DFT results

sodium samarium niobium oxide Na₉Sm₆NbO₁₆ (#10) | DFT-r2SCAN (remark: 4f levels left out) | calculated E_g: 4.18 eV